interstitial H in amorphous Ga-Sn-Zn oxide (Ga:Sn:Zn = 1:2:4), mean over sites
functional: DD-PBE0
remark: a learned potential made the glass; not checked against measurements; leaves out levels buried in the valence band, so may be too shallow
filled Kohn-Sham defect level relative to the conduction band minimum (charge -1, as a hydroxyl beside two trapped electrons): -2.07 eV